DFT results

Compound; Symmetry; Case; Functional; Result; experiment
tetragonal SnSi2; No. 141; -; DFT-PBE; density of states within about 0.2 eV of the Fermi level 0.326 states/eV per atom; -
tetragonal ordered Sn0.5Ge0.5O2; No. 88; indium substituting for germanium, 25% In; DFT-PBEsol; "net spin moment of the cell 1 μB; largest spin moment on one atom 0.087 μB"; -
monoclinic Ni3Al4; No. 12; (001) surface plane, 4.5 Å film; DFT (LDA); work function 4.34 eV; -
cubic TiS2; No. 227; (001) surface plane, 9.8 Å film; DFT-PBEsol; calculated band gap 0.15 eV; bulk TiS2 (C6 (CdI2 type), P-3m1): optical gap 0.7 eV (298 K, near-stoichiometric, slightly Ti-rich)
rhombohedral graphite (C); R-3m; -; rev-vdW-DF2; calculated gap between filled and empty levels 0.020 eV; -
cubic Co3Ag; No. 221; -; DFT-PBE; net moment 1.31 μB per atom; -
In2Ga; I4/mmm; (001) surface, 18.9 Å film; DFT-PBE; density of states within about 0.2 eV of the Fermi level 0.415 states/eV per atom; -
zinc-blende GeC; No. 216; -; GW (G₀W₀@PBE); calculated band gap 2.25 eV; -